[r2SCAN meta-GGA] Y2CuSi3 (space group Imm2): 4d-projected local density of states at the Fermi level per eV per yttrium atom = 0.56, 3d-projected local density of states at the Fermi level per eV per copper atom = 0.068, 3p-projected local density of states at the Fermi level per eV per silicon atom = 0.15
[HSE06 hybrid DFT] LaIrPtP2 (space group P4/nmm): calculated band-gap energy (incl. SOC) = 0.00 eV
[r2SCAN meta-GGA] Sc6AlSb2 (space group P-62m): magnetic moment at the Al site = -0.07 μ_B
[r2SCAN meta-GGA] Y6AmO12 (space group R-3): average electron effective mass = 9.80 m_0
[r2SCAN shifted to the HSE06 gap] cubic Na3PSe4: long-wavelength refractive index = 2.23, ε_∞ = 4.98, refractive index at 589 nm = 2.35, photon energy hν at the 1 per micron onset of direct absorption = 3.27 eV, calculated absorption onset relative to the band gap = 1.18 eV, photon energy hν at the 10 per micron onset of direct absorption = 3.95 eV
[r2SCAN meta-GGA] TiCo4Al3 (space group I4/mmm, #139): average Bader volume per Ti atom = 8.9 Å3, average Bader volume per Co atom = 17.3 Å3, average Bader volume per Al atom = 5.6 Å3
[r2SCAN meta-GGA] LaAu2Ge2 (space group P4/nmm, #129): formation energy per atom = -0.6 eV/atom
[r2SCAN+U] BaNiRu2O8 (space group C2/m, #12): average electron effective mass = 4.00 m_0
[r2SCAN shifted to the HSE06 gap] DyErCu2O2Se2 (space group P4mm, #99): n(E ⊥ c) at 589 nm = 2.82, refractive index along the c axis at 589 nm = 2.68
[r2SCAN meta-GGA] Ta2NbRh (space group Ama2, #40): principal component of the electric field gradient at the niobium site = 9.40 ×10²¹ V/m², η_Q(Nb) = 0.13, Nb NQCC (absolute value) = 72.7 MHz, max. NQR freq. (Nb) = 12.1 MHz, principal component of the electric field gradient at the rhodium site = -0.83 ×10²¹ V/m², η_Q(Rh) = 0.30
[r2SCAN+rVV10] BiZnO2F (space group P21/m, #11): C11 = 41.4 GPa, C12 = 23.6 GPa, C13 = 33.8 GPa, C22 = 151 GPa, C23 = 105 GPa, C33 = 110 GPa
[r2SCAN meta-GGA] Cu3SbSe3 (space group Pnma): bulk elastic modulus = 58 GPa